DFT results

Q: What does r2SCAN, for the best-conducting or the mean polarisation give for Er5Hg2Te2 (space group Cmce) (remark: above a zero of ε1 at 0.17 eV that is too damped to count)?
A: The energy of the first plasmon for the polarisation of highest conductivity or averaged over polarisations is 14.69 eV.

Q: What does r2SCAN, for the best-conducting or the mean polarisation give for Ca4BiO3 (space group P63/mmc)?
A: The energy of the first plasmon for the polarisation of highest conductivity or averaged over polarisations is 2.99 eV.

Q: What does r2SCAN+rVV10, for the best-conducting or the mean polarisation give for LiIn3Ta2O6 (space group P63/mcm)?
A: The energy of the first plasmon for the polarisation of highest conductivity or averaged over polarisations is 3.90 eV.

Q: What does r2SCAN+rVV10, for the best-conducting or the mean polarisation give for Nd2BiTe4 (space group Imma)?
A: The energy of the first plasmon for the polarisation of highest conductivity or averaged over polarisations is 1.53 eV.